Simulation summary

In2BiP (I-42d) by HSE06 -> net spin moment 0.0 Bohr magnetons per atom
HgMg<sub>2</sub>Se<sub>5</sub>Zn<sub>2</sub> (I-4m2) by HSE06 -> net spin moment 0.0 Bohr magnetons per atom
CaCu<sub>3</sub>Zn<sub>2</sub> (Cmmm) by r2SCAN -> net spin moment 0.0 Bohr magnetons per atom
INaNi<sub>2</sub>O<sub>6</sub> (R-3) by r2SCAN+U -> net spin moment 0.0 Bohr magnetons per atom